bare Cu(111), tricarbonyl(2,3-dimethylbutadiene)ruthenium adsorbed on a full inhibitor layer of butylphosphonic acid (bound by BuPO3H2 → PC4H10O3* + ½ H2; 5.4 per nm²), less one molecule per cell,, 1.48 nm² cell
functional: r2SCAN+rVV10
remark: the reference layer relaxed to a lower form
closest-contact distance r_min from adsorbate H to inhibitor H: 2.16 angstrom
height of the precursor's Ru relative to the undisturbed layer's topmost non-H atom: 2.5 angstrom
Bader charge of the adsorbate: -0.01 e

splitting of adsorbed SiH3N(CH3)2 into adsorbed SiH2N(CH3)2 and one hydrogen adatom on the silicon-terminated (10-11) plane of hexagonal MoSi2
functional: rev-vdW-DF2
remark: this method missed its lab check
intrinsic activation energy of the surface step, from the adsorbed reactant: 0.52 eV
TS energy vs. gas-phase reactant: -0.19 eV

an intermediate of the gas-phase ligand exchange BCl3 + AlH3 → BHCl2 + AlH2Cl, singlet, with both the old and the new bonds
functional: ωB97X-D3(BJ)
relative entropy at 298 K and 1 bar (vs. separated reactants): -136.5 J/(mol K)
r(B–Al) for the extra bond linking the two reactants: 2.48 angstrom
Mayer bond order of the additional B–Al bond between the two reactants: 0.19
net Hirshfeld charge on the first reactant moiety: -0.13 e

substitutional Ti_Hf in the Ti3AlC(001)-electrode/a-HfO2/Ti3AlC(001)-electrode stack, N = 7.2×10¹³ cm⁻², 2.2 Å from the electrode's outermost plane at interface 1, site with 1 Al and 5 O bonds
functional: LAK
remark: one site in one model
Bader electron transfer from the defect to the electrode: -0.22
atoms-in-molecules (AIM) net charge on the titanium atom: 1.78 e

diamond cubic silicon (Fd-3m, cubic), point defect Cr(i), charge +1, spin 5/2, about Td symmetry, nucleus: Si with 4 Si at 2.35 to 2.42 Å and 1 Cr at 2.75 Å, 2.75 Å from the atom with the most spin, mean of 6 alike
functional: r2SCAN on HSE06 geometries
remark: the isotropic part lacks core polarization
²⁹Si isotropic hyperfine coupling constant: 1.61 MHz
anisotropic ²⁹Si hyperfine constant b (A∥ = a + 2b): -1.65 MHz

titanium disilicide (Fddd, orthorhombic), Sn diffusion by exchange with a vacancy, on the Si sublattice, in a pair with one Si vacancy, cell setting with a < b < c
functional: r2SCAN meta-GGA
net Bader charge of the Sn atom in the transition state: -0.28 e
transition-state tin magnetic moment: 0.0 Bohr magnetons
transition-state relaxation volume: 13.6 Å3
nearest tin-titanium distance at the transition state: 2.64 angstrom
nearest tin-silicon distance at the transition state: 2.65 angstrom

HfO2 (Pca21), N on O's site, charge +2, spin 1/2, on the O site with 3 Hf at a mean 2.10 Å, about C1 symmetry, nucleus: Hf with 6 O at 2.05 to 2.20 Å and 1 N at 2.20 Å, 2.2 Å from the atom with the most spin
functional: DD-PBE0 on HSE06 geometries
remark: the electron may be partly the host's own
integrated spin magnetization in the atom's Voronoi volume: -0.007 electrons

an isolated pair of neutral N and Y atoms, lowest electronic state found, relative to the separate atoms
functional: scalar-relativistic LDA
remark: not checked against measurements
interaction energy at a separation of 0.45 Å: 787.9 eV
interaction energy at a separation of 0.5 Å: 585.1 eV
interaction energy at a separation of 0.6 Å: 339.6 eV
interaction energy at a separation of 0.7 Å: 199.8 eV
interaction energy at a separation of 0.8 Å: 115.5 eV
interaction energy at a separation of 0.9 Å: 65.15 eV

gas-phase reaction [LaI3]2 → 2 LaI3
functional: r2SCAN-D4//PBE0-D3(BJ)
remark: not checked against measurements
ΔH_diss at 298 K: 182.0 kJ mol⁻¹

Zr on Mo's site beside an adatom of H in free-standing monolayer 2H-MoS2
functional: r2SCAN+rVV10
remark: the same atoms are lower as another defect; a lower bound, as the guest's own compounds aren't counted; not checked against measurements
ΔEf(D⁰) for Mo-rich growth, with hcp Zr and H2 gas as the Zr and H reservoirs: -0.27 eV
ΔEf(D⁰) for S-rich growth, with hcp Zr and H2 gas as the Zr and H reservoirs: -3.05 eV

MgO:Be (rock salt, 4 Be_Mg in 16 f.u.), (001) layer, ε_biaxial = -2%, one quasi-random configuration, SG P1, pseudocubic setting with a ≤ b
functional: r2SCAN+rVV10
remark: not checked against measurements; includes local shifts around the defects
average a-axis polar displacement of magnesium atoms: 0.035 angstrom
mean polar displacement Δ_Mg along b: 0.040 angstrom
average polar shift of Mg in the c direction: 0.086 angstrom
ionic contribution to the polarization based on formal charges: 50.5 μC cm⁻²

BN (F-43m), Ru on B's site
functional: DD-RSH-CAM
nearest-neighbour distance dNN of Ru (neighbour: N), charge +2: 1.79 angstrom
ruthenium displacement from the lattice site in the +2 charge state: 0.03 angstrom
nearest-neighbour distance dNN of Ru (neighbour: N), charge +1: 1.82 angstrom
ruthenium displacement from the lattice site in the +1 charge state: 0.02 angstrom
nearest-neighbour distance dNN of Ru (neighbour: N), charge 0: 1.85 angstrom
ruthenium displacement from the lattice site in the 0 charge state: 0.10 angstrom

slab model of the tetragonal HfO2 (101) surface (P42/nmc, free-standing, 6 cation layers), indexed using lattice constants 3.6 × 3.6 × 5.2 Å, uncoated, 1 V_O and 2 Hf-site Dy per lateral cell of 45 Å², dopants confined to the outermost cation plane
functional: LDA on r2SCAN+rVV10 geometries
remark: not checked against measurements; the doped film is only metastable
solution energy (taking up bixbyite Dy2O3 and giving off monoclinic HfO2): -0.834 eV per Dy
change in vacuum-level discontinuity on dopant incorporation (surface near the dopants minus remote surface): -0.13 eV

interstitial Cl in amorphous In-Ga-Zn oxide (In:Ga:Zn = 3:2:1), at a site where it rests at charge -1 as a chloride ion, with Cl bonded to Ga at 2.41 Å, Zn at 2.63 Å, In at 2.68 Å, Fermi level at the conduction band minimum, against ½Cl2
functional: HSE06 (relaxed in HSE06)
remark: a learned potential made the glass; not checked against measurements; one site in one model
formation energy at charge -1: -0.75 eV

near-interface trivalent silicon (two N back bonds, one O back bond), Si2N2O on Si(001), 3.4 Å into the amorphous Si2N2O from interface 2, total charge 0, reaction: Si-F + H2O → Si-OH + HF
functional: HSE06 hybrid DFT
remark: one path at one site in one model; the end differs between HSE06 and r2SCAN; not checked against measurements
reverse reaction barrier: 1.34 eV
reaction energy (negative = exothermic): 0.19 eV

clean α-Al2O3(0001), I atom (in HfI3; bonded to Hf, and to Al of the surface; one of 3 alike) of reacted HfI4 (split into HfI3 (on Al and O) and I (on Al)), adsorption density 0.73 nm⁻²
functional: r2SCAN+rVV10
remark: other products may be lower
internuclear distance of the iodine-hafnium bond: 2.90 angstrom
distance from adsorbate I to the bonded surface Al atom: 2.65 angstrom
height along the surface normal, measured from the adsorbate-free slab's topmost heavy atom: 3.0 angstrom

electron-induced heterolytic cleavage Si(SiH3)F2 → Si(SiH3)F⁺ + F⁻ in the gas phase
functional: B2GP-PLYP-D3(BJ)//ωB97X-D3(BJ)
remark: not checked against measurements
0 K thermochemical threshold energy: 10.19 eV

amorphous InGaZnO4 of low density (5.53 g/cm³), In atom (bonded to 5 O at 2.05 to 2.29 Å), defect-free, quenched sample 5
functional: r2SCAN with semicore states
remark: such values missed their lab check, which had only other elements; a learned potential made the glass
indium-115 quadrupolar coupling C_Q: -275 MHz

amorphous oxide with a metal composition of In:Ga:Zn = 4:1:1, O atom (bonded to 4 In at 2.13 to 2.47 Å), non-defective cell, melt-quench realization 4
functional: HSE06 on r2SCAN geometries
remark: such values missed their lab check; a learned potential made the glass
¹⁷O QCC (C_Q): 1.87 MHz

amorphous oxide with a metal composition of In:Ga:Zn = 2:1:1, O atom (bonded to 2 In, 1 Ga and 1 Zn; 2.99 Å from the defect) at interstitial H (charge +1; as a hydroxyl; nearest metals Ga at 2.5 Å, Zn at 2.6 Å, In at 2.7 Å, Zn at 2.8 Å and In at 3.0 Å)
functional: r2SCAN meta-GGA
remark: such values missed their lab check; a learned potential made the glass; includes a lasting rearrangement of the glass
¹⁷O QCC (C_Q): 2.36 MHz
EFG asymmetry parameter η: 0.61

monoclinic zirconia, F(i)–H(i) center, ground-state configuration in each charge state
functional: DD-r2SCAN
remark: the supercell may bias an open shell's anisotropy; not checked against measurements
rate of change of the formation energy with equibiaxial tensile strain in (001), charge +1, Fermi level at the top of the valence band: -35 meV/%
strain coefficient of the formation energy for uniaxial stress along [100], tension positive, charge state q = +1, EF = VBM: 50 meV/%

CpH adsorbed on Ir(111), with a quarter layer of O in fcc hollows (2×2), coverage 0.98 per nm², intact
functional: vdW-DF2
remark: not checked against measurements; a bond of the surface opens
adsorption energy, defined as E(adsorbate/surface) − E(surface) − E(free adsorbate): -0.28 eV

F on O's site in amorphous In-Ga-Zn oxide (In:Ga:Zn = 3:1:2), mean over sites, Fermi level at the conduction band minimum, against ½F2 and ½O2
functional: r2SCAN meta-GGA
remark: a learned potential made the glass; not checked against measurements; some sites trap no further electrons
formation energy at charge +1: -1.20 eV

Gd,F-codoped monoclinic Hf0.5Zr0.5O2 (P21/c) with Gd on 3.12% of cation sites and F on 1.56% of anion sites, cell and ions relaxed to zero stress, single Zr16Hf15GdO63F SQS cell
functional: r2SCAN+rVV10
ECN(O): 3.4
average bond distance of O to its bonded neighbors: 2.138 angstrom
ECN(F): 2.8
average bond distance of F to its bonded neighbors: 2.195 angstrom